DFT results

Calculations on Tl2CeCu2S4 [C2/m, monoclinic] with r²SCAN shifted to the HSE06 gap yield a computed absorption onset energy minus bandgap of 0.25 eV, an absorption threshold for vertical transitions at α = 10 μm⁻¹ of 2.04 eV, a direct contribution to the absorption coefficient at 589 nm of 9.5 per μm and a maximum theoretical PV efficiency for a 0.5-micrometer-thick absorber (direct absorption only) of 23.5 %.
Calculations on Ca2ZrMoO6 [P-1, triclinic] with r²SCAN+U yield a main component Vzz of the EFG tensor at Ca of -2.61 ×10²¹ V/m², an EFG asymmetry (Ca) of 0.46, an absolute value of the nuclear quadrupole coupling constant of calcium of 2.58 MHz, a highest Ca NQR frequency of 0.540 MHz, a main component Vzz of the EFG tensor at Zr of -4.38 ×10²¹ V/m² and an EFG asymmetry (Zr) of 0.37.
With DFT (r2SCAN), we obtain for Rh2Pt3Sn [Fddd, orthorhombic] a rhodium 4d density of states at the Fermi energy per eV per rhodium atom of 1.37, a platinum 5d density of states at the Fermi energy per eV per platinum atom of 0.74, a tin 5s density of states at the Fermi energy per eV per tin atom of 0.055 and a tin 5p density of states at the Fermi energy per eV per tin atom of 0.17.
Calculations on AgCoCl4 [P2/c] with r²SCAN+U+rVV10 yield a net magnetic moment μ of 0.00 Bohr magnetons per atom.
Calculations on InSn2Bi [Pmmn, orthorhombic] with r²SCAN+rVV10 yield an average volume of indium atoms by Bader partitioning of 25.0 Å3, an average volume of tin atoms by Bader partitioning of 27.8 Å3 and an average volume of bismuth atoms by Bader partitioning of 31.9 Å3.
Calculations on WMo2Te4Se2 [P3m1] with r²SCAN+rVV10 shifted to the HSE06 gap yield a RI (long-wavelength limit) of 3.78, an ion-clamped dielectric constant of 14.3, an index of refraction n for 589 nm light of 4.91, a Δn(λ → ∞) of 0.861, a refractive-index anisotropy at 589 nm of 1.540 and an absorption threshold for vertical transitions at α = 1 μm⁻¹ of 1.37 eV.
With r²SCAN+SOC, we obtain for Tl2HgCl4 [Pbam, orthorhombic] a spin splitting of the valence band of 0.00 meV, a valence-band spin-splitting constant of 0.00 eV Å, a conduction band spin-splitting energy of 0.00 meV and a SOC-induced spin-splitting parameter α (conduction band) of 0.00 eV Å.
In experiments on BaSnF4 (tetragonal, P4/nmm), the density is 5.15 g/cm³ (X-ray density). With DFT (r2SCAN), we obtain for BaSnF4 [Cmcm] an E_hull of 93 meV/atom, a cohesive energy (E_coh) of 4.71 eV per atom, a volumetric mass density of 4.41 g/cm^3 and an E_form (SOC) of -3.240 eV per atom.
With DFT (r2SCAN), we obtain for LaPt2GaAl [P4/nmm] an average volume of lanthanum atoms by Bader partitioning of 21.1 Å3, an average volume of platinum atoms by Bader partitioning of 27.6 Å3, an average volume of gallium atoms by Bader partitioning of 14.7 Å3 and an average volume of aluminum atoms by Bader partitioning of 6.7 Å3.
Calculations on Hf2ZrIrCu2Al3 [Amm2, orthorhombic] with DFT (r2SCAN) yield a DOS(EF) (with SOC) of 0.66 per eV per atom and a cohesion energy calculated with SO coupling of 5.38 eV per atom.
With r²SCAN+rVV10, we obtain for CsSc2Cl7 [P21/m, monoclinic] an energy separation between the two highest valence bands of 0.00 eV.
Calculations on PdSnS [Pca21, orthorhombic] with DFT (r2SCAN) yield a computed VBM–CBM gap of 0.18 eV.
With r²SCAN+rVV10, we obtain for Cs4Ag2SbP [Amm2, orthorhombic] a 5p-projected electron count per Cs site in the occupied bands of 6.0, a mean energy of the filled cesium 5p states measured from the valence band edge of -9.76 eV, a 4d-projected electron count per Ag site in the occupied bands of 9.8, a mean energy of the filled silver 4d states measured from the valence band edge of -4.11 eV, a 5s-projected electron count per Sb site in the occupied bands of 1.7 and a mean energy of the filled antimony 5s states measured from the valence band edge of -8.15 eV.
With r²SCAN+rVV10, we obtain for Au2UI8 [P-1, triclinic] a formation energy per atom of -0.47 eV per atom.
Calculations on NaLiV2O6 [C2/c] with DFT (r2SCAN) yield a conduction-band effective mass of 4.10 mₑ.
With DFT (r2SCAN), we obtain for W2Rh3Ir3 [Pm] a plasma frequency of 4.54 eV, a root-mean-square Fermi velocity of 4.18 ×10⁵ m/s, a ρλ of 10.8 ×10⁻¹⁶ Ω m², a smallest intraband plasma frequency of 4.21 eV, a maximum plasma frequency of 4.75 eV and a resistivity–mean free path product along the best axis of 9.49 ×10⁻¹⁶ Ω m².
With r²SCAN+rVV10, we obtain for TlYTe2 [R-3m, rhombohedral] an energy separation between the two highest valence bands of 0.93 eV.
Calculations on Ba2CuIr3O12 [P-1, triclinic] with r²SCAN+U yield a DOS(EF) (with SOC) of 0.34 per eV per atom.
Calculations on C8H20N6O4S2 [P-1, triclinic] with r²SCAN+rVV10 yield an elastic tensor component C11 of 30.9 GPa, an elastic tensor component C12 of 13.8 GPa, an elastic tensor component C13 of 8.1 GPa, an elastic tensor component C22 of 43.0 GPa, an elastic tensor component C23 of 14.7 GPa and an elastic tensor component C33 of 30.9 GPa.
Calculations on LaOSe [Cmce, orthorhombic] with DFT (r2SCAN) yield an elastic tensor component C44 of 66.0 GPa, an elastic tensor component C55 of 30.1 GPa and an elastic tensor component C66 of 29.3 GPa.
Calculations on Cs2AgMnCl5 [Cmc21, orthorhombic] with r²SCAN+U+rVV10 yield a computed VBM–CBM gap of 3.63 eV.
With DFT (r2SCAN), we obtain for Nb14MoPt [P4/mmm] an average volume of niobium atoms by Bader partitioning of 17.0 Å3, an average volume of molybdenum atoms by Bader partitioning of 19.2 Å3 and an average volume of platinum atoms by Bader partitioning of 23.4 Å3.
Calculations on RbFeCl3 [C2/c, monoclinic] with hybrid DFT (HSE06) yield a computed Eg (direct) of 3.64 eV.
Calculations on Y4NiPd3 [Pmm2, orthorhombic] with DFT (r2SCAN) yield a formation energy per atom of -0.77 eV per atom.
With r²SCAN+U, we obtain for SmCoB5O10 [P21/c, monoclinic] an n-type DOS effective mass of 26 mₑ, a conduction band effective density of states Nc at 300 K of 3.4e+21 cm⁻³, a splitting between the lowest CB and the next like-spin CB of 0.00 eV, an energy separation to the opposite-spin conduction band minimum of 1.97 eV, an effective mass of holes of 32 mₑ and an effective hole mass for density of states calculations of 9.9 mₑ.
With r²SCAN+U, we obtain for Ca3Co2O7 [Cc, monoclinic] a 3d-projected electron count per Co site in the occupied bands of 6.9, a mean energy of the filled cobalt 3d states measured from the valence band edge of -4.04 eV, a 2p-projected electron count per O site in the occupied bands of 5.1 and a mean energy of the filled oxygen 2p states measured from the valence band edge of -2.25 eV.
Calculations on Sb2OSeS [C2/m] with GW (G0W0@r²SCAN) yield a computed VBM–CBM gap of 1.83 eV.
With r²SCAN+rVV10, we obtain for Rb2OsBr4Cl2 [C2/m] an electron mass parallel to the b-axis of 9.1 mₑ, an effective mass of electrons at an angle of 14° to [10−1] of 11 mₑ and an effective mass of electrons at an angle of 23° to [101] of 24 mₑ.
With DFT (r2SCAN), we obtain for Ba2IrZn [Amm2, orthorhombic] an average volume of barium atoms by Bader partitioning of 31.5 Å3, an average volume of iridium atoms by Bader partitioning of 37.5 Å3 and an average volume of zinc atoms by Bader partitioning of 25.8 Å3.
With DFT (r2SCAN), we obtain for CrRuRhGa [F-43m, cubic] a V/N of 13.4 Å^3/atom.
With r²SCAN+rVV10, we obtain for NaSr2InBr6 [R3] an n-type DOS effective mass of 0.96 mₑ, a conduction band effective density of states Nc at 300 K of 2.4e+19 cm⁻³, an energy difference between the first and second conduction bands of 1.04 eV, an effective mass of holes of 5.0 mₑ, an effective hole mass for density of states calculations of 7.0 mₑ and an effective density of states in the valence band at 300 K of 4.6e+20 cm⁻³.
Calculations on Ca2Pt2Ge3 [Cmcm, orthorhombic] with DFT (r2SCAN) yield a real part of the relative permittivity at 633 nm of 9.2 and an optical dielectric constant (imaginary part, 633 nm) of 16.